Computed values

With DFT (PBEsol), we obtain for monoclinic MnNiV2O7 [C2] (remark: not the ground state) a total magnetic moment per atom of 0.6 μB/atom.
With r²SCAN+rVV10, we obtain for the neutral F vacancy (site 1 of 2) in orthorhombic LiH2AsOF6 [Imma] (44-atom cell) a calculated widest band gap in the vicinity of the Fermi level of 1.907 eV and a calculated energy gap between occupied and unoccupied states of 1.646 eV.
With vdW-DF, we obtain for Ta2MoCN2 [Pm] a calculated Eg of 0.0 eV.
Calculations on the neutral Mo vacancy in tetragonal Ti2MoAl5 [P4/mmm] (32-atom cell) with r²SCAN+SOC yield a DOS near EF (about ±0.4 eV) of 0.573 states/eV per atom.
With hybrid DFT (HSE06), we obtain for Ir on the Si site in akimotoite (magnesium metasilicate) (1 in 14) a calculated widest band gap in the vicinity of the Fermi level of 3.401 eV, a calculated energy gap between occupied and unoccupied states of 1.877 eV, a total magnetization of the cell of 1 μB and a largest atomic spin magnetic moment of 0.732 μB. Experimentally, undoped MgSiO3 (enstatite, Pbca) has a band gap of 8.8 eV (300 K, normal-incidence specular reflectance).
Calculations on a (110)-oriented surface of cubic AuCuSi [F-43m] (8.1 Å film) with DFT (r2SCAN) yield a surface energy γ of 0.9 J/m².
Calculations on the neutral Ni vacancy (next to 4 Fe, 4 Mn and 4 Ni) in tetragonal Mn2Fe3Ni3 [P4mm] (32-atom cell) with r²SCAN+rVV10 yield a DOS near EF (about ±0.4 eV) of 0.665 states/eV per atom, a DOS spin polarization near EF of -52.75 %, a total magnetization of the cell of 71.23 μB and a largest atomic spin magnetic moment of 3.725 μB.
With hybrid DFT (HSE06), we obtain for a neutral Si interstitial in SnGe11Si2 [Cm] (42-atom cell, from the pure elements) (remark: doubtful: it includes the strain energy of another functional's geometry) a formation energy E_f of 4.0 eV.
With hybrid DFT (HSE06), we obtain for trigonal InSnSb [P3m1] (remark: doubtful) a DOS near EF (about ±0.4 eV) of 0.414 states/eV per atom.
Calculations on the neutral Te vacancy (site 1 of 2) in a sheet of copper aluminium ditelluride (36-atom cell, from the pure elements) with DFT-LDA (remark: doubtful: it includes the strain energy of another functional's geometry) yield a formation energy E_f of 1.6 eV.
With LAK, we obtain for a (010)-oriented surface of monoclinic zirconium titanate [P2/c] (15.4 Å film) (remark: doubtful: it includes the strain energy of another functional's geometry) a surface energy γ of 0.7 J/m².
Calculations on a freestanding sheet of rhombohedral ScBiTe3 [R3m] (2 layers) with HSE06+D3 yield a calculated smallest direct gap of 0.656 eV.
Calculations on the (110) surface of TiNb2Mo [Fm-3m] (11.3 Å film) with HISS (remark: doubtful) yield a DOS near EF (about ±0.2 eV) of 1.075 states/eV per atom.
Calculations on a (110)-oriented surface of tetragonal Sc2PdCu [P4/mmm] (4.6 Å film) with DFT (PBEsol) yield a DOS near EF (about ±0.2 eV) of 0.911 states/eV per atom.
With DFT (r2SCAN), we obtain for monoclinic In2SbSe [C2/m] a Debye temperature from elastic wave velocities of 238.9 K.
With DFT (r2SCAN), we obtain for a (0001)-oriented surface of rhombohedral Fe2Co2Ge [R-3m] (8.2 Å film) a calculated Eg of 0.0 eV.
With DFT (PBEsol), we obtain for Ti on the Sn site in tetragonal La4SnSe3 [I4/mmm] (1 in 4) a DOS near EF (about ±0.4 eV) of 0.608 states/eV per atom, a DOS spin polarization near EF of 8.17 %, a total magnetization of the cell of 2.818 μB and a largest atomic spin magnetic moment of 1.605 μB.
With DFT (r2SCAN), we obtain for tetragonal AuCu4Mg4 [I4/mmm] a calculated density of 6.587 g/cm^3, a mean NN distance of 2.651 Å, a unit cell dimension a of 8.606 Å, a lattice constant c of 3.733 Å and a Mg–neighbour distance averaged over the 12 closest atoms of 2.826 Å.
With r²SCAN+rVV10, we obtain for a neutral Rh-on-Mo antisite (site 3 of 3) in Mo3Rh5 [Amm2] (32-atom cell) a DOS near EF (about ±0.4 eV) of 0.769 states/eV per atom.
Calculations on hexagonal PdWP2 [P63/mmc] with r²SCAN+SOC (remark: doubtful: it includes the strain energy of another functional's geometry) yield a heat of formation of -0.4 eV/atom.
With r²SCAN+rVV10, we obtain for Ge2MnSe4 [R-3m] a unit cell dimension a of 3.711 Å and a lattice constant c of 38.57 Å.
Calculations on a neutral N vacancy in Ti4ZnN2 [Cmcm] (42-atom cell, from the pure elements) with hybrid DFT (HSE06) (remark: doubtful: it includes the strain energy of another functional's geometry) yield a formation energy E_f of 4.5 eV.
Calculations on a (100)-oriented surface of tetragonal UIr2Si2 [P4/nmm] (8.1 Å film) with TASK (remark: not the ground state) yield a total magnetic moment per atom of 0.5 μB/atom.
Calculations on monoclinic Y5ZrSb6 [C2/m] with r²SCAN+D3(BJ)-ATM yield a DOS near EF (about ±0.4 eV) of 0.276 states/eV per atom.
With r²SCAN+rVV10, we obtain for orthorhombic TaAl2 [Pnma] a DOS near EF (about ±0.4 eV) of 0.367 states/eV per atom.
Calculations on the (11-20) surface of YHf2N3 [P-3m1] (8.1 Å film) with DFT (r2SCAN) yield a calculated Eg of 0.0 eV.
With SevenNet-l3i5 (machine-learned potential), we obtain for the neutral In vacancy in trigonal InGa2Al3P6 [P3m1] (48-atom cell, from the pure elements) a formation energy E_f of 2.6 eV.
Calculations on trigonal La2Al2PbGe3 [P3m1] with DFT (PBEsol) yield a DOS near EF (about ±0.4 eV) of 0.518 states/eV per atom, a Hill-averaged shear modulus GH of 20.04 GPa, an aggregate Young's modulus Y (VRH) of 54.43 GPa, a maximum phonon frequency at Γ (simulation cell) of 285.8 cm^-1, an excess enthalpy over a mechanical mixture of P-3m1 LaAlGe2 and P-3m1 LaAlPb2 of 39.43 meV/atom and a Poisson's ratio (Hill) of 0.358.
With r²SCAN+D3(BJ), we obtain for monoclinic Hf2SnS2Se4 [Cm] a directionally averaged hole effective mass (harmonic mean) of 0.293 m₀.
With hybrid DFT (HSE06), we obtain for rhombohedral Ag6Al [R-3] a DOS near EF (about ±0.4 eV) of 0.244 states/eV per atom.
With DFT (r2SCAN), we obtain for the neutral F vacancy in tetragonal K2AgCuF6 [I4/mmm] (30-atom cell) a DOS near EF (about ±0.4 eV) of 0.317 states/eV per atom.
With r²SCAN+rVV10, we obtain for a (101)-oriented surface of tetragonal SrCo2Sb2 [I4/mmm] (12.0 Å film) a surface energy γ of 1.0 J/m².